Calculated properties

We ran DFT-r2SCAN on an ordered alloy with iridium at a site fraction x = 1/16 on the ruthenium sublattice of ruthenium (Ru) [No. 194] (neutral Ru15Ir cell of symmetry P-6m2, in tension along [0001], other stresses relaxed) and found that its volume change (at 11% tensile strain) is 6.9 %, its volume change (at 12.5% tensile strain) is 7.8 % and its volume change (at 15% tensile strain) is 9.0 %.
When a potassium dopant on a zinc site in ZnMgO2 [No. 26] (an ordered alloy) is calculated with DFT-r2SCAN, the unpaired electrons (charge 0) is 1 and the unpaired electrons (charge -1) is 0.0.